{"compound": "amorphous Si3N4 with 4.3 NH2 and 4.3 NH per 100 Å² of surface", "system": "reaction Ru(chd)(CO)3 → RuC9H8O3(NH2)* (in which the surface's Si-N bond parts, with what it took from the surface in brackets; Ru(chd)(CO)3 = tricarbonyl(1,3-cyclohexadiene)ruthenium) at a full inhibitor layer of acetylacetone (enol) (bound by Hacac + NH2* → C5H7O2* + NH3; 3.4 per nm²), lateral cell area: 1.16 nm²", "method": "HSE06-D3(BJ)//r2SCAN+rVV10", "remark": "not checked against measurements; from a constrained structure, not a true saddle; its edge-sharing tetrahedra may be unusually reactive; one patch of a glass that a learned potential made; the slab has a lower form", "TS energy relative to separated reactants [eV]": 4.04, "activation energy from the adsorbed state [eV]": 4.66, "change in transition-state energy due to the inhibitor (inhibited − uninhibited, most favorable site on each) [eV]": 3.23}
{"compound": "a-SiO2 with a surface OH coverage of 4.1 per nm²", "system": "reaction O-H* + HfCp(OMe)3 → O-Hf(C5H5)(OMe)2* + MeOH (HfCp(OMe)3 = (cyclopentadienyl)trimethoxohafnium) at a full inhibitor layer of acetic acid (bound by AcOH + OH* → C2H3O2* + H2O; 3.4 per nm²), lateral cell area: 1.45 nm²", "method": "ωB97M-V//r2SCAN+rVV10", "remark": "not checked against measurements; one patch of a glass that a learned potential made; the slab has a lower form", "TS energy relative to separated reactants [eV]": -0.44, "activation energy from the adsorbed state [eV]": 0.48, "change in transition-state energy due to the inhibitor (inhibited − uninhibited, most favorable site on each) [eV]": 0.63, "E(adsorbed products) − E(separated reactants) [eV]": -0.78, "overall reaction energy, separated reactants to separated products [eV]": -0.40}
{"compound": "bare W(110) slab", "system": "reaction MoCl5 → MoCl5* (between the inhibitors) at a full inhibitor layer of ethanol (bound by EtOH → C2H5O* + ½ H2; 6.7 per nm²), less one molecule per cell,, lateral cell area: 1.48 nm²", "method": "r2SCAN+rVV10", "remark": "not checked against measurements; the inhibitors move aside, over an unknown barrier; the reference layer relaxed to a lower form; the top may be a constrained point on the way into the layer", "TS energy relative to separated reactants [eV]": -1.59}
{"compound": "hydrogen-free a-SiOC containing 9 at.% carbon (Si42C10O64 cell)", "system": "reaction Si-O + HF → Si-F + H-O of one molecule with one Si-O bond, r(Si–O) = 1.68 Å, θ(Si–O–Si) = 125°, one bond selected for low E_product, attacked Si CN = 3 (O) + 1 (C), leaving O CN = 2 (Si)", "method": "PBE0-D3(BJ) on r2SCAN+rVV10 geometries", "remark": "barely checked against measurements; the glass is a bond-switching model; probably about 0.2 eV too low, to judge by coupled cluster on molecules", "reaction barrier measured from the free molecule and the empty glass [eV]": 0.12, "activation energy relative to the molecule's lowest-energy state next to the bond [eV]": 0.49}